Calculated properties

Crystal & Symmetry & System & Functional & Result \\
\hline
MgSnSeTe & P-6m2 & at 0.5 GPa & r2SCAN+rVV10 & electronic DOS in a window of about ±0.2 eV centered on the Fermi energy 0.515 states/eV per atom \\
GeTiO$_4$ & P$\bar{4}$2$_1$m, #113 & - & GGA-PBE & ρ$_{calc}$ 4.988 g/cc; mean nearest-neighbour (NN) spacing 1.923 Å; length of lattice vector a 4.551 Å; unit-cell parameter c 5.931 Å; average nearest-neighbor distance at the 6-coordinate Ge site 1.927 Å \\